PET-OMat-S (machine-learned potential) gives Zn substituting for Tl in Na2TlInS4 (P2/m) (1 in 4) a substitution energy E_sub of -0.18 eV.
hybrid DFT (HSE06) gives Ca incorporated on the Sr sublattice in AgAuO₄Sr₂ (C2/m) (1 in 6) (remark: doubtful: it includes the strain energy of another functional's geometry) a substitution energy E_sub of -0.13 eV.
optB88-vdW gives Ag incorporated on the Pd sublattice in CaGe₂Pd₄ (P4₂/mnm) (1 in 16) (remark: doubtful: it includes the strain energy of another functional's geometry) a substitution energy E_sub of 0.88 eV.
DFT-LDA predicts that Sc substituting for Ca in CaCu3Se3 (R-3) (1 in 4) (remark: doubtful: it includes the strain energy of another functional's geometry) has a substitution energy E_sub of -0.30 eV.
r²SCAN+D4 predicts that Hg incorporated on the Al sublattice in delafossite AgAlO₂ (R3̄m) (1 in 7) has a substitution energy E_sub of 9.84 eV.
r²SCAN+SOC gives Ca substituting for La (6-fold site) in La3Al2 (P4/mbm) (1 in 18) (remark: doubtful: it includes the strain energy of another functional's geometry) a substitution energy E_sub of 0.39 eV.
DFT (PBEsol) predicts that Pb incorporated on the In sublattice (site 3 of 3) in In₃N₂P (Cmc2₁) (1 in 12) has a substitution energy E_sub of 1.42 eV.
DFT (r2SCAN) gives Mn substituting for Mo (next to 6 Ge and 4 Si) in WMo2Ge3Si3 (Cm) (1 in 6) (remark: doubtful: it includes the strain energy of another functional's geometry) a substitution energy E_sub of 1.31 eV.
SevenNet-l3i5 (machine-learned potential) predicts that Ti incorporated on the Sc sublattice (next to 1 Pd, 4 Rh and 3 Zn) in PdRh₂Sc₄Zn (R3̄m) (1 in 16) has a substitution energy E_sub of 0.53 eV.
optB88-vdW predicts that Ta incorporated on the Ge sublattice in rutile GeO₂ (P4₂/mnm) (1 in 8) (remark: doubtful: it includes the strain energy of another functional's geometry) has a substitution energy E_sub of -2.79 eV.
DFT (r2SCAN) gives Hf incorporated on the Mo sublattice in MoPdTi₂ (P4/mmm) (1 in 8) a substitution energy E_sub of 0.80 eV.
hybrid DFT (HSE06) gives N incorporated on the Ge sublattice in Ba₄GeI₂Te (P2/m) (1 in 4) (remark: doubtful: it includes the strain energy of another functional's geometry) a substitution energy E_sub of 1.03 eV.
r²SCAN+SOC predicts that Hg substituting for Zn (site 2 of 2) in BaPdZn2 (R3m) (1 in 16) has a substitution energy E_sub of -0.21 eV.
DFT (r2SCAN) gives C incorporated on the N sublattice (site 3 of 7) in In₃N₇Sc₄ (Imm2) (1 in 14) a substitution energy E_sub of 3.74 eV.
hybrid DFT (HSE06) predicts that Bi substituting for Se in MgCdSe2 (P-4m2) (1 in 16) has a substitution energy E_sub of 3.38 eV.
hybrid DFT (HSE06) gives Mg incorporated on the Sc sublattice in Ru₄ScZr₃ (R3̄m) (1 in 4) (remark: doubtful: it includes the strain energy of another functional's geometry) a substitution energy E_sub of 1.32 eV.
hybrid DFT (HSE06) predicts that Sb incorporated on the S sublattice (next to 5 Cd and 1 Sn) in Cd₃S₄Sn (P4/mmm) (1 in 16) has a substitution energy E_sub of 1.73 eV.
hybrid DFT (HSE06) gives W incorporated on the Hf sublattice in CCrHfN (P4/mmm) (1 in 8) a substitution energy E_sub of 2.58 eV.
mBEEF predicts that Au incorporated on the Pt sublattice in Pt₂Si₃ (P6₃/mmc) (1 in 16) (remark: doubtful: it includes the strain energy of another functional's geometry) has a substitution energy E_sub of 1.81 eV.
DFT (r2SCAN) predicts that Cr incorporated on the Mn sublattice in AsBiMnO₅ (P1̄) (1 in 4) has a substitution energy E_sub of 0.63 eV.
MS-B86bl gives W substituting for Si in orthorhombic SiS2 (Ibam) (1 in 16) (remark: doubtful: it includes the strain energy of another functional's geometry) a substitution energy E_sub of 3.04 eV.
DFT (r2SCAN) gives H substituting for O in PbFCl-type EuOCl (P4/nmm) (1 in 8) a substitution energy E_sub of 2.09 eV.
hybrid DFT (HSE06) predicts that Bi incorporated on the Sn sublattice (site 2 of 2) in ordered Sn₀.₅Ge₀.₅O₂ (Pmmm) (1 in 6) (remark: doubtful: it includes the strain energy of another functional's geometry) has a substitution energy E_sub of 4.27 eV.
SevenNet-0 (machine-learned potential) gives K incorporated on the Rb sublattice in vacancy-ordered double perovskite I₆PdRb₂ (1 in 8) a substitution energy E_sub of 0.13 eV.